First-principles data

Calculations on NbPd2 (I4/mmm, #139) with vdW-DF yield a calculated band gap of 0.0 eV.